Computed values

Within r²SCAN+rVV10, MgSc2Te4 in Fd-3m is found to have a bulk modulus of 49 GPa. NaPbF3 in Pnma was studied in r2SCAN, where its bulk modulus equals 50 GPa.